Computed values

An In atom (neighbours O at 2.11, 2.13, 2.20, 2.24, 2.25 and 2.38 Å; nearest metal Ga at 3.04 Å; 3.68 Å from the defect) at interstitial H (charge 0; as a hydroxyl; nearest metals Ga at 2.4 Å, Zn at 2.6 Å, In at 2.7 Å, Ga at 3.2 Å and Zn at 3.2 Å) in InGaZnO$_4$ (amorphous, low density, 4.75 g/cm³) was studied in HSE06 on r2SCAN geometries (remark: a learned potential made the glass; it may ionize in a larger cell), where its s contribution to the local spin moment in the PAW sphere equals 0.008 electrons, its p-electron spin moment of the atom within its PAW sphere equals 0.000 electrons and its spin-up minus spin-down d occupation in the atom's PAW sphere equals 0.001 electrons.
Within HSE06 on r2SCAN geometries, an O atom (neighbours Ga at 1.87 Å (which has 4 O), In at 2.10 Å (4 O), In at 2.25 Å (6 O); 3.1 Å from the defect) at an O vacancy with one H 3.3 Å away (charge 0; as H on metal; the missing O was bonded to 2 In, 1 Ga and 1 Zn; the metals nearest to the vacant site are In at 1.9 Å, In at 2.0 Å, In at 2.6 Å, In at 2.8 Å and Ga at 3.4 Å) in In-Ga-Zn oxide (amorphous, 2:3:1 metal atomic ratio) (remark: a learned potential made the glass; this form is never the stable one in HSE06) is found to have a s contribution to the local spin moment in the PAW sphere of 0.009 electrons and a p-electron spin moment of the atom within its PAW sphere of 0.082 electrons.
Within r2SCAN meta-GGA, a Ga atom (neighbours O at 1.81, 1.84 and 1.86 Å; nearest metal Ga at 2.84 Å; 1.74 Å from the defect) with the most spin in its sphere at an O vacancy with one H 2.3 Å away (charge 0; as H on metal; the missing O was bonded to 3 Ga; the metals nearest to the vacant site are Ga at 1.6 Å, Ga at 1.7 Å, Ga at 1.9 Å, Zn at 3.2 Å and Ga at 3.3 Å) in amorphous Ga-Zn mixed oxide with a molar Ga-to-Zn ratio of 5:1 (remark: a learned potential made the glass; this form is never the stable one in HSE06) is found to have a s contribution to the local spin moment in the PAW sphere of 0.084 electrons, a p-electron spin moment of the atom within its PAW sphere of 0.094 electrons and a spin-up minus spin-down d occupation in the atom's PAW sphere of 0.010 electrons.
A Zn atom (neighbours O at 1.90, 2.01, 2.06 and 2.11 Å; nearest metal Ga at 2.73 Å; 2.24 Å from the defect) at an O vacancy (charge +1; the missing O was bonded to 2 Ga and 1 Zn; nearest metals Ga at 1.9 Å, Zn at 2.2 Å, Ga at 2.7 Å, Ga at 3.1 Å and Ga at 3.3 Å) in amorphous Ga-Zn mixed oxide with a molar Ga-to-Zn ratio of 2:1 was studied in HSE06 on r2SCAN geometries (remark: a learned potential made the glass; this form is never the stable one in HSE06), where its s contribution to the local spin moment in the PAW sphere equals 0.003 electrons, its p-electron spin moment of the atom within its PAW sphere equals 0.003 electrons and its spin-up minus spin-down d occupation in the atom's PAW sphere equals 0.004 electrons.
Within LAK on r2SCAN geometries, an In atom (neighbours O at 2.11, 2.12, 2.17, 2.24 and 2.44 Å; nearest metal Ga at 3.10 Å; 2.47 Å from the defect) at an O vacancy with one H 3.4 Å away (charge 0; as H on metal; the missing O was bonded to 1 In, 2 Ga and 1 Zn; the metals nearest to the vacant site are In at 1.8 Å, Zn at 2.0 Å, Ga at 2.5 Å, Ga at 3.2 Å and Ga at 3.3 Å) in amorphous In-Ga-Zn oxide (In:Ga:Zn = 1:2:1) (remark: a learned potential made the glass; this form is never the stable one in HSE06) is found to have a s contribution to the local spin moment in the PAW sphere of 0.001 electrons, a p-electron spin moment of the atom within its PAW sphere of 0.001 electrons and a spin-up minus spin-down d occupation in the atom's PAW sphere of 0.000 electrons.
An In atom (neighbours O at 2.14, 2.14, 2.21, 2.23, 2.26 and 2.29 Å; nearest metal Zn at 3.02 Å; 4.92 Å from the defect) at an O vacancy with one H 3.3 Å away (charge 0; as H on metal; the missing O was bonded to 1 In and 2 Zn; the metals nearest to the vacant site are In at 2.0 Å, In at 2.0 Å, In at 2.6 Å, In at 2.7 Å and In at 3.8 Å) in amorphous In-Zn mixed oxide with a molar In-to-Zn ratio of 2:1 was studied in r2SCAN meta-GGA (remark: a learned potential made the glass; it may ionize in a larger cell; this form is never the stable one in HSE06), where its s contribution to the local spin moment in the PAW sphere equals 0.003 electrons, its p-electron spin moment of the atom within its PAW sphere equals 0.002 electrons and its spin-up minus spin-down d occupation in the atom's PAW sphere equals 0.001 electrons.
Within LAK on r2SCAN geometries, an H atom (neighbours Ga at 1.68 Å (which has 4 O), In at 2.02 Å (5 O); nearest O at 2.60 and 2.85 Å) at an O vacancy holding one H (charge 0; as H on metal; the missing O was bonded to 1 In, 1 Ga and 1 Zn; nearest metals In at 1.9 Å, Ga at 1.9 Å, Zn at 2.3 Å, Ga at 3.5 Å and Ga at 3.7 Å) in In-Ga-Zn oxide (amorphous, 1:4:1 metal atomic ratio) (remark: a learned potential made the glass; it may ionize in a larger cell; this form is never the stable one in HSE06) is found to have a s contribution to the local spin moment in the PAW sphere of 0.011 electrons.
Within LAK on r2SCAN geometries, a Zn atom (neighbours O at 1.88, 1.93 and 2.10 Å; H at 1.80 Å; nearest metal In at 2.75 Å; 1.8 Å from the defect) at an O vacancy holding one H (charge 0; as H on metal; the missing O was bonded to 3 In and 1 Zn; nearest metals Zn at 1.9 Å, In at 2.0 Å, In at 2.3 Å, In at 2.6 Å and Zn at 3.7 Å) in amorphous In-Ga-Zn oxide (In:Ga:Zn = 1:1:2) (remark: a learned potential made the glass; it may ionize in a larger cell; this form is never the stable one in HSE06) is found to have a s contribution to the local spin moment in the PAW sphere of 0.008 electrons, a p-electron spin moment of the atom within its PAW sphere of 0.008 electrons and a spin-up minus spin-down d occupation in the atom's PAW sphere of 0.014 electrons.
An O atom (neighbours Ga at 1.89 Å (which has 3 O), Ga at 1.89 Å (4 O), Ga at 1.97 Å (5 O); 2.98 Å from the defect) at an O vacancy holding one H (charge 0; as H on metal; the missing O was bonded to 3 Ga; nearest metals Ga at 1.8 Å, Ga at 2.3 Å, Ga at 2.8 Å, Ga at 3.1 Å and Ga at 3.6 Å) in amorphous Ga2O3 was studied in r2SCAN meta-GGA (remark: a learned potential made the glass; this form is never the stable one in HSE06), where its s contribution to the local spin moment in the PAW sphere equals 0.008 electrons and its p-electron spin moment of the atom within its PAW sphere equals 0.071 electrons.
Within HSE06 on r2SCAN geometries, an In atom (neighbours O at 2.16, 2.17, 2.22 and 2.23 Å; nearest metal Ga at 3.14 Å; 4.79 Å from the defect) with the most spin in its sphere at an O vacancy holding one H (charge 0; as H on metal; the missing O was bonded to 1 In and 2 Ga; nearest metals Ga at 1.9 Å, In at 2.2 Å, Ga at 2.3 Å, Ga at 3.1 Å and Ga at 3.5 Å) in amorphous In-Ga mixed oxide with a molar In-to-Ga ratio of 1:5 (remark: a learned potential made the glass; this form is never the stable one in HSE06) is found to have a s contribution to the local spin moment in the PAW sphere of 0.137 electrons, a p-electron spin moment of the atom within its PAW sphere of 0.072 electrons and a spin-up minus spin-down d occupation in the atom's PAW sphere of 0.009 electrons.
Within HSE06 on r2SCAN geometries, an In atom (neighbours O at 2.10, 2.15, 2.16, 2.20, 2.25 and 2.32 Å; nearest metal In at 3.14 Å; 4.61 Å from the defect) at an O vacancy holding one H (charge 0; as H on metal; the missing O was bonded to 1 In and 3 Zn; nearest metals Zn at 2.0 Å, Zn at 2.0 Å, In at 2.2 Å, Zn at 2.8 Å and In at 3.0 Å) in amorphous In-Ga-Zn oxide (In:Ga:Zn = 3:1:1) (remark: a learned potential made the glass; it may ionize in a larger cell; this form is never the stable one in HSE06) is found to have a s contribution to the local spin moment in the PAW sphere of 0.003 electrons, a p-electron spin moment of the atom within its PAW sphere of 0.002 electrons and a spin-up minus spin-down d occupation in the atom's PAW sphere of 0.002 electrons.
An In atom (neighbours O at 2.06, 2.07, 2.11, 2.11 and 2.45 Å; nearest metal Zn at 3.19 Å; 5.25 Å from the defect) at an O vacancy holding one H (charge 0; as H on metal; the missing O was bonded to 3 In and 1 Zn; nearest metals In at 1.9 Å, In at 2.4 Å, Zn at 2.5 Å, In at 2.6 Å and Zn at 3.6 Å) in In-Ga-Zn oxide (amorphous, 4:2:3 metal atomic ratio) was studied in HSE06 on r2SCAN geometries (remark: a learned potential made the glass; it may ionize in a larger cell; this form is never the stable one in HSE06), where its s contribution to the local spin moment in the PAW sphere equals 0.006 electrons, its p-electron spin moment of the atom within its PAW sphere equals 0.002 electrons and its spin-up minus spin-down d occupation in the atom's PAW sphere equals 0.000 electrons.
An In atom (neighbours O at 2.10, 2.15, 2.16, 2.19, 2.36 and 2.36 Å; nearest metal In at 3.12 Å; 4.72 Å from the defect) at an O vacancy with one H 3.2 Å away (charge 0; as H on metal; the missing O was bonded to 4 In; the metals nearest to the vacant site are In at 1.9 Å, In at 2.0 Å, In at 2.4 Å, In at 3.8 Å and In at 3.8 Å) in amorphous In-Ga mixed oxide with a molar In-to-Ga ratio of 3:1 was studied in HSE06 on r2SCAN geometries (remark: a learned potential made the glass; it may ionize in a larger cell; this form is never the stable one in HSE06), where its s contribution to the local spin moment in the PAW sphere equals 0.005 electrons, its p-electron spin moment of the atom within its PAW sphere equals 0.002 electrons and its spin-up minus spin-down d occupation in the atom's PAW sphere equals 0.001 electrons.
An In atom (neighbours O at 2.08, 2.13 and 2.14 Å; nearest metal Zn at 2.78 Å; 2.48 Å from the defect) with the most spin in its sphere at an O vacancy holding one H (charge 0; as H on metal; the missing O was bonded to 1 In and 2 Zn; nearest metals Zn at 1.6 Å, In at 2.1 Å, In at 2.5 Å, Ga at 3.0 Å and Zn at 3.0 Å) in In-Ga-Zn oxide (amorphous, 1:1:4 metal atomic ratio) was studied in LAK on r2SCAN geometries (remark: a learned potential made the glass; this form is never the stable one in HSE06), where its s contribution to the local spin moment in the PAW sphere equals 0.230 electrons, its p-electron spin moment of the atom within its PAW sphere equals 0.114 electrons and its spin-up minus spin-down d occupation in the atom's PAW sphere equals -0.013 electrons.
Within HSE06 on r2SCAN geometries, an O atom (neighbours Zn at 1.99 Å (which has 4 O), Zn at 2.01 Å (4 O), In at 2.13 Å (6 O), In at 2.24 Å (5 O); 3.48 Å from the defect) at an O vacancy with one H 2.1 Å away (charge 0; as H on metal; the missing O was bonded to 2 In, 1 Ga and 1 Zn; the metals nearest to the vacant site are In at 1.7 Å, In at 1.8 Å, Ga at 2.5 Å, Zn at 2.6 Å and Zn at 3.2 Å) in In-Ga-Zn oxide (amorphous, 2:1:3 metal atomic ratio) (remark: a learned potential made the glass; this form is never the stable one in HSE06) is found to have a s contribution to the local spin moment in the PAW sphere of 0.003 electrons and a p-electron spin moment of the atom within its PAW sphere of 0.046 electrons.
A Ga atom (neighbours O at 1.82, 1.83 and 1.84 Å; H at 1.70 Å; nearest metal Zn at 3.03 Å; 1.7 Å from the defect) at an O vacancy holding one H (charge 0; as H on metal; the missing O was bonded to 2 Ga and 1 Zn; nearest metals Zn at 1.6 Å, Ga at 1.9 Å, Ga at 2.1 Å, Zn at 3.1 Å and Zn at 3.5 Å) in amorphous Ga-Zn mixed oxide with a molar Ga-to-Zn ratio of 1:2 was studied in HSE06 on r2SCAN geometries (remark: a learned potential made the glass; this form is never the stable one in HSE06), where its s contribution to the local spin moment in the PAW sphere equals 0.006 electrons, its p-electron spin moment of the atom within its PAW sphere equals 0.010 electrons and its spin-up minus spin-down d occupation in the atom's PAW sphere equals 0.004 electrons.